Computed values

Compound & Space group & System & Method & Substitutional energy [eV] \\
\hline
monoclinic CrSeI & P2₁/m & substitutional Sb on the Se site, 1/8 substitution & SCAN+rVV10 & 2.46 \\